* La₃SnTe₂ (C2/c): r2SCAN+rVV10, with independent particles film extinction coefficient at 248 nm 2.06, thin-film refractive index (n) at λ = 248 nm 2.06
* Na₃Cd₄ (Immm): r2SCAN+rVV10 median-to-maximum ratio of the plasma frequencies along the three principal axes 0.83, solar-weighted absorptance of a planar surface 17 %, daylight transmittance at a film thickness of 10 nm 35 %, −Re(ε)/Im(ε) at a wavelength of 633 nm 2.33, optical reflectance for 633 nm light 82 %, reflectivity difference ΔR between polarisations at λ = 633 nm 24 points